formula, system, theory, remark, result
nitrogen-doped InSb (F-43m) with a dopant concentration of 9.0×10²⁰ atoms/cm³ (6.25% of the antimony replaced), "periodic array of neutral dopants, at the undoped r2SCAN+rVV10 lattice, no spin-orbit coupling", r²SCAN, not checked against measurements; the doped cell's gap is inverted; the doped cell is a semimetal, "root-mean-square matrix element for electron scattering by dopants, multiplied by the cell volume, at wavevector transfer 0.96 Å⁻¹ and 0.72 eV from the band edge 160 eV Å³"
"Si-substituted anatase TiO2 (I41/amd) ([Si] = 9.1×10²⁰ cm⁻³, 3.12% of Ti sites)", "periodic array of neutral dopants, at the undoped r2SCAN lattice, no spin-orbit coupling", r²SCAN, not checked against measurements, "root-mean-square matrix element for electron scattering by dopants, multiplied by the cell volume, at wavevector transfer 0.66 Å⁻¹ and 0.12 eV from the band edge 38 eV Å³"